| Compound | Symmetry | Method | Computed electronic band gap [eV] |
|---|---|---|---|
| RbAm2F8 | C2/m, no. 12 | DFT-HSE06 | 0.00 |
| V2FeNi | P4/mmm, no. 123 | DFT-r2SCAN | 0.00 |